First-principles data

A Zn atom (bonded to 4 O; 3.83 Å from the defect) at interstitial H (charge -1; as H on metal; nearest metals Ga at 1.7 Å, Ga at 2.0 Å, Zn at 2.9 Å, Ga at 2.9 Å and Ga at 3.4 Å) in reduced-density amorphous InGaZnO4 (ρ = 5.53 g cm⁻³) was studied in r2SCAN meta-GGA (remark: such values missed their lab check; a learned potential made the glass; usually not the lowest form at this charge; includes a lasting rearrangement of the glass), where its quadrupole coupling C_Q of ⁶⁷Zn equals -19.4 MHz and its field-gradient asymmetry η equals 0.20.
A Zn atom (bonded to 4 O at 1.91 to 2.03 Å) in amorphous phase of In-Ga-Zn-O with 2:1:2 cation stoichiometry (melt-quench model no. 3, without defects) was studied in LAK on r2SCAN geometries (remark: such values missed their lab check; a learned potential made the glass), where its quadrupole coupling C_Q of ⁶⁷Zn equals 8.4 MHz.
A Zn atom (bonded to 4 O; 2.14 Å from the defect) at interstitial H (charge +1; as a hydroxyl; nearest metals Zn at 2.1 Å, Zn at 2.4 Å, In at 2.6 Å, In at 2.7 Å and Zn at 2.7 Å) in a-In-Zn-O (cation ratio In:Zn = 1:3) was studied in LAK on r2SCAN geometries (remark: such values missed their lab check; a learned potential made the glass; includes a lasting rearrangement of the glass), where its quadrupole coupling C_Q of ⁶⁷Zn equals -27.4 MHz.
A Zn atom (bonded to 5 O; 3.71 Å from the defect) at an O vacancy holding one H (charge +1; as H on metal; the missing O was bonded to 2 Ga and 1 Zn; nearest metals Ga at 1.8 Å, Zn at 2.2 Å, Ga at 2.8 Å, Ga at 3.1 Å and Ga at 3.3 Å) in amorphous Ga-Zn oxide (Ga:Zn = 2:1) was studied in HSE06 on r2SCAN geometries (remark: such values missed their lab check; a learned potential made the glass), where its quadrupole coupling C_Q of ⁶⁷Zn equals 22.3 MHz.
Within LAK on r2SCAN geometries, a Zn atom (bonded to 3 O; 3.76 Å from the defect) at interstitial H (charge +1; as a hydroxyl; nearest metals Ga at 2.3 Å, Zn at 2.6 Å, Ga at 2.7 Å, Zn at 2.9 Å and Zn at 3.1 Å) in amorphous Ga-Zn oxide (Ga:Zn = 1:5) (remark: such values missed their lab check; a learned potential made the glass) is found to have a quadrupole coupling C_Q of ⁶⁷Zn of 49.8 MHz.
A Zn atom (bonded to 4 O; 1.61 Å from the defect) at an O vacancy (charge +2; the missing O was bonded to 2 Ga and 2 Zn; nearest metals Zn at 1.6 Å, Zn at 2.1 Å, Ga at 2.4 Å, Ga at 2.9 Å and Zn at 3.1 Å) in a-Ga-Zn-O (cation ratio Ga:Zn = 1:2) was studied in HSE06 on r2SCAN geometries (remark: such values missed their lab check; a learned potential made the glass; includes a lasting rearrangement of the glass), where its quadrupole coupling C_Q of ⁶⁷Zn equals -15.0 MHz.
A Zn atom (bonded to 5 O; 3.70 Å from the defect) at interstitial H (charge -1; as H on metal; nearest metals Zn at 1.7 Å, In at 1.9 Å, Zn at 2.5 Å, In at 2.9 Å and Zn at 3.2 Å) in amorphous phase of In-Ga-Zn-O with 1:1:4 cation stoichiometry was studied in LAK on r2SCAN geometries (remark: such values missed their lab check; a learned potential made the glass; usually not the lowest form at this charge), where its quadrupole coupling C_Q of ⁶⁷Zn equals -23.1 MHz.
Within HSE06 on r2SCAN geometries, a Zn atom (bonded to 4 O and 1 H; to 4 O without the defect; 1.85 Å from the defect) at an O vacancy holding two H (charge +2; as one H on metal and a hydroxyl; the missing O was bonded to 1 In, 1 Ga and 1 Zn; nearest metals Ga at 1.8 Å, Zn at 2.1 Å, In at 2.1 Å, Ga at 3.0 Å and Zn at 3.6 Å) in amorphous phase of In-Ga-Zn-O with 2:1:1 cation stoichiometry (remark: such values missed their lab check; a learned potential made the glass; includes a lasting rearrangement of the glass) is found to have a quadrupole coupling C_Q of ⁶⁷Zn of 37.3 MHz.
A Zn atom (neighbours O at 1.84, 1.93 and 1.96 Å; nearest metal In at 2.84 Å; 2.28 Å from the defect) at an O vacancy (charge +2; the missing O was bonded to 1 In, 1 Ga and 2 Zn; nearest metals Zn at 2.3 Å, In at 2.7 Å, Zn at 2.7 Å, Ga at 2.9 Å and Ga at 3.3 Å) in amorphous phase of In-Ga-Zn-O with 3:1:2 cation stoichiometry was studied in LAK on r2SCAN geometries (remark: such values missed their lab check; a learned potential made the glass), where its quadrupole coupling C_Q of ⁶⁷Zn equals 39.2 MHz and its field-gradient asymmetry η equals 0.47.
Within HSE06 on r2SCAN geometries, a Zn atom (bonded to 4 O; 3.83 Å from the defect) at an O vacancy (charge +2; the missing O was bonded to 2 Ga and 1 Zn; nearest metals Ga at 1.7 Å, Zn at 1.9 Å, Ga at 1.9 Å, Zn at 3.3 Å and In at 3.3 Å) in amorphous phase of In-Ga-Zn-O with 1:1:2 cation stoichiometry (remark: such values missed their lab check; a learned potential made the glass; the structure isn't a minimum in HSE06; includes a lasting rearrangement of the glass) is found to have a quadrupole coupling C_Q of ⁶⁷Zn of -12.0 MHz.
Within HSE06 on r2SCAN geometries, a Zn atom (bonded to 4 O; 2.31 Å from the defect) at an O vacancy (charge 0; the missing O was bonded to 1 In and 4 Zn; nearest metals Zn at 1.7 Å, Zn at 1.7 Å, In at 2.3 Å, Zn at 2.3 Å and Zn at 2.4 Å) in a-In-Zn-O (cation ratio In:Zn = 1:5) (remark: such values missed their lab check; a learned potential made the glass; it may ionize in a larger cell) is found to have a quadrupole coupling C_Q of ⁶⁷Zn of 20.2 MHz.
A Zn atom (bonded to 4 O; 3.19 Å from the defect) at interstitial H (charge -1; as a hydroxyl; nearest metals Zn at 2.3 Å, Zn at 2.5 Å, Zn at 2.7 Å, In at 2.7 Å and In at 2.8 Å) in amorphous In-Ga-Zn oxide (In:Ga:Zn = 4:2:3) was studied in HSE06 on r2SCAN geometries (remark: such values missed their lab check; a learned potential made the glass; it may ionize in a larger cell; metals trap two of the electrons, and in HSE06 such forms are almost never as stable as charge +1), where its quadrupole coupling C_Q of ⁶⁷Zn equals 22.7 MHz.
Within r2SCAN meta-GGA, a Zn atom (bonded to 4 O; 3.43 Å from the defect) at an O vacancy holding two H (charge +2; as one H on metal and a hydroxyl; the missing O was bonded to 2 In, 1 Ga and 1 Zn; nearest metals Ga at 1.9 Å, Zn at 2.4 Å, In at 2.7 Å, In at 3.0 Å and In at 3.7 Å) in amorphous phase of In-Ga-Zn-O with 3:2:1 cation stoichiometry (remark: such values missed their lab check; a learned potential made the glass) is found to have a quadrupole coupling C_Q of ⁶⁷Zn of 33.6 MHz and a field-gradient asymmetry η of 0.60.
A Zn atom (neighbours O at 1.98, 1.99 and 2.23 Å; H at 1.65 Å; nearest metal Ga at 3.10 Å; 1.65 Å from the defect) at interstitial H (charge -1; as H on metal; nearest metals Zn at 1.6 Å, In at 2.0 Å, In at 3.3 Å, Ga at 3.4 Å and In at 3.6 Å) in amorphous phase of In-Ga-Zn-O with 2:2:1 cation stoichiometry was studied in r2SCAN meta-GGA (remark: such values missed their lab check; a learned potential made the glass; usually not the lowest form at this charge; includes a lasting rearrangement of the glass; the sign means little, as η is near 1), where its quadrupole coupling C_Q of ⁶⁷Zn equals 16.4 MHz and its field-gradient asymmetry η equals 0.96.
Within r2SCAN meta-GGA, a Zn atom (bonded to 4 O; 3.35 Å from the defect) at interstitial H (charge -1; as a hydroxyl; nearest metals Ga at 2.4 Å, In at 2.4 Å, Ga at 2.6 Å, Ga at 2.7 Å and Ga at 3.3 Å) in amorphous phase of In-Ga-Zn-O with 1:4:1 cation stoichiometry (remark: such values missed their lab check; a learned potential made the glass; metals trap two of the electrons, and in HSE06 such forms are almost never as stable as charge +1; includes a lasting rearrangement of the glass) is found to have a quadrupole coupling C_Q of ⁶⁷Zn of 15.3 MHz and a field-gradient asymmetry η of 0.68.
A Zn atom (bonded to 4 O; 2.75 Å from the defect) at interstitial H (charge -1; as H on metal; nearest metals Zn at 1.7 Å, Zn at 1.8 Å, Zn at 2.7 Å, Zn at 3.1 Å and Zn at 3.2 Å) in amorphous phase of In-Ga-Zn-O with 5:1:6 cation stoichiometry was studied in r2SCAN meta-GGA (remark: such values missed their lab check; a learned potential made the glass; usually not the lowest form at this charge), where its quadrupole coupling C_Q of ⁶⁷Zn equals 13.0 MHz and its field-gradient asymmetry η equals 0.87.
Within LAK on r2SCAN geometries, a Zn atom (bonded to 5 O; 2.73 Å from the defect) at interstitial H (charge -1; as H on metal; nearest metals In at 1.9 Å, In at 1.9 Å, In at 2.4 Å, Zn at 2.7 Å and In at 3.0 Å) in amorphous phase of In-Ga-Zn-O with 10:1:1 cation stoichiometry (remark: such values missed their lab check; a learned potential made the glass; usually not the lowest form at this charge) is found to have a quadrupole coupling C_Q of ⁶⁷Zn of -17.0 MHz.
A Zn atom (bonded to 4 O; 3.51 Å from the defect) at interstitial H (charge -1; as H on metal; nearest metals Zn at 1.7 Å, In at 1.8 Å, In at 3.1 Å, Zn at 3.1 Å and In at 3.3 Å) in a-In-Zn-O (cation ratio In:Zn = 1:1) was studied in r2SCAN meta-GGA (remark: such values missed their lab check; a learned potential made the glass; usually not the lowest form at this charge; includes a lasting rearrangement of the glass), where its quadrupole coupling C_Q of ⁶⁷Zn equals -22.0 MHz and its field-gradient asymmetry η equals 0.29.
Within LAK on r2SCAN geometries, a Zn atom (bonded to 4 O at 1.91 to 2.08 Å) in amorphous Ga-Zn oxide (Ga:Zn = 1:1) (defect-free, quenched sample 1) (remark: such values missed their lab check; a learned potential made the glass) is found to have a quadrupole coupling C_Q of ⁶⁷Zn of -25.3 MHz.
A Zn atom (bonded to 4 O at 1.91 to 2.06 Å) in amorphous phase of In-Ga-Zn-O with 4:1:1 cation stoichiometry (melt-quench model no. 1, without defects) was studied in r2SCAN with semicore states (remark: such values missed their lab check; a learned potential made the glass; the sign means little, as η is near 1), where its quadrupole coupling C_Q of ⁶⁷Zn equals 24.6 MHz.
A Zn atom (bonded to 5 O at 1.96 to 2.21 Å) in a-In-Zn-O (cation ratio In:Zn = 1:2) (melt-quench model no. 1, without defects) was studied in r2SCAN meta-GGA (remark: such values missed their lab check; a learned potential made the glass), where its quadrupole coupling C_Q of ⁶⁷Zn equals 12.6 MHz and its field-gradient asymmetry η equals 0.73.
A Zn atom (bonded to 5 O at 2.01 to 2.14 Å) in amorphous In-Ga-Zn oxide (In:Ga:Zn = 5:1:3) (defect-free, quenched sample 2) was studied in HSE06 on r2SCAN geometries (remark: such values missed their lab check; a learned potential made the glass), where its quadrupole coupling C_Q of ⁶⁷Zn equals 16.1 MHz.